DFT results

elementary step NH3(ads) + Br(ads) → NH2(ads) + HBr(ads) on the Al-terminated (110) surface of Al3Ta; r2SCAN+rVV10//rev-vdW-DF2 (remark: not checked against measurements); reaction energy relative to isolated adsorbed species, without coadsorbate interactions: 1.17 eV
vacuum-separated HfO2 (111) slab containing 5 cation planes and constructed from the non-centrosymmetric orthorhombic structure (space group Pca2_1), polar axis c, at -3% biaxial strain, with 1 × (OH⁻ added on the positive face and H⁺ added on the negative face) per 42 Å² cell; r2SCAN+rVV10 (remark: not checked against measurements); projection of the mid-slab polar displacement onto its bulk direction, normalized by the bulk magnitude: 100 %; modulus of the in-plane polar displacement u_IP (cations relative to anions, slab centre): 0.238 angstrom; u_cation − u_anion at the slab center, projected on the normal pointing to the positive face: 0.194 angstrom
reaction Ir(acac)(CO)2* → Ir(acac)(CO)* + CO* on Ir(111) precovered with 7.4 Si per nm², 1.61 nm² cell, acac: acetylacetonate; harmonic transition-state theory on RPBE//rev-vdW-DF2 (remark: only an estimate, as no saddle converged; may be too fast, as any rise to the separated fragments isn't counted); log10 of the forward rate coefficient in s⁻¹ at 200 °C: 7.9; log10 of the forward rate coefficient in s⁻¹ at 300 °C: 8.9; log10 of the forward rate coefficient in s⁻¹ at 400 °C: 9.7; log10 γ at 300 °C, γ = reaction probability per gas-surface collision: -6.2
CHCCHCC* → CHCCH* + C2* on Mo(110); harmonic transition-state theory on r2SCAN+rVV10//rev-vdW-DF2 (remark: the same calculation in rev-vdW-DF2 missed its lab check on barriers; the barrier may be too low, as DFT didn't follow the whole path); log10 of the forward rate coefficient in s⁻¹ at 200 °C: 4.2; log10 of the forward rate coefficient in s⁻¹ at 300 °C: 5.7; log10 of the forward rate coefficient in s⁻¹ at 400 °C: 6.8; base-10 logarithm of the per-site reverse rate constant in s⁻¹ at 300 °C and unit coverages: 0.1